crystal, space group, system, theory, remark, result, measured
CuIn2(010) slab, C2/m, thickness t = 8.6 Å, optB86b-vdW, doubtful: it includes the strain energy of another functional's geometry, surface energy σ 0.66 J/m2, -
orthorhombic MgGeN2(100) slab, -, thickness t = 5.5 Å, r2SCAN+D3(BJ)-ATM, -, surface energy σ 1.88 J/m2, -
TiLi, P4/nmm, -, PW91, -, atomic volume 18.3 Å^3/atom, -
Co(001) slab, Fm-3m, thickness t = 14.1 Å, MACE-MPA-0 (machine-learned potential), -, surface energy σ 2.61 J/m2, "Co (Fm-3m): mean surface energy = 1.95 J/m² (solid-vapour, near melting point)"